Calculated properties

Task: estimate the DFT (PBEsol) result for VTiO4 (space group P-421m, no. 113).
Answer: density of states within about 0.4 eV of the Fermi energy 0.393 states/eV per atom, spin polarization near EF 83.79 % and maximum local spin moment 0.918 μ_B

Q: What does rVV10 give for GeBi2Ga2Te7 (space group P-3m1, no. 164)?
A: The density of states within about 0.4 eV of the Fermi energy is 0.373 states/eV per atom.

Q: What does LAK give for Os2Zr (space group P63/mmc, no. 194)?
A: The density of states within about 0.4 eV of the Fermi energy is 0.828 states/eV per atom.

Q: What does r2SCAN+rVV10 give for GeSSe (space group P3m1, no. 156)?
A: The density of states within about 0.4 eV of the Fermi energy is 0.152 states/eV per atom.

Q: What does DFT (PBE) give for NaSb3O9 (space group P6/mmm, no. 191) (remark: doubtful)?
A: The density of states within about 0.4 eV of the Fermi energy is 0.518 states/eV per atom.

Q: What does DFT (PBE) give for Pd2Te2SeS (space group P3m1, no. 156) (P3m1-type order, 50% pairs of dissimilar atoms)?
A: The density of states within about 0.4 eV of the Fermi energy is 0.415 states/eV per atom.

Task: estimate the DFT (LDA) result for Cu2TiZr (space group Cm, no. 8).
Answer: density of states within about 0.4 eV of the Fermi energy 1.088 states/eV per atom and maximum local spin moment 0.001 μ_B

Task: estimate the rev-vdW-DF2 result for W2NbTaTe8 (space group P-6m2, no. 187).
Answer: density of states within about 0.4 eV of the Fermi energy 0.453 states/eV per atom

Task: estimate the DFT (PBEsol) result for Au3InSn4 (space group P-3m1) (-2.25% biaxial strain in the (11-20) plane).
Answer: density of states within about 0.4 eV of the Fermi energy 0.414 states/eV per atom, strain energy 5.365 meV atom⁻¹ and direction-averaged in-plane stress σip (positive for tension) -1.622 GPa

Task: estimate the DFT (PBEsol) result for Ni9Fe2Mn (space group P-3m1, no. 164) (uniaxially strained by -0.75% along [1-100]).
Answer: density of states within about 0.4 eV of the Fermi energy 0.843 states/eV per atom, spin polarization near EF -34.36 %, maximum local spin moment 3.175 μ_B, strain energy 0.562 meV atom⁻¹ and axial stress under uniaxial loading (tensile positive) -2.257 GPa

Q: What does DFT (PBEsol) give for B2 MnZn (space group Pm-3m)?
A: The density of states within about 0.4 eV of the Fermi energy is 0.643 states/eV per atom and the maximum local spin moment is 3.200 μ_B.
Measurements on Mn0.50Zn0.50 (alloy, β1, CsCl type, Pm-3m) find an ordered moment of 3.4 μB (for Mn, canted, total Mn moment, neutron diffraction).

Task: estimate the DFT (PBEsol) result for Co2LiO4 (space group Imma, no. 74).
Answer: density of states within about 0.4 eV of the Fermi energy 0.608 states/eV per atom and maximum local spin moment 2.297 μ_B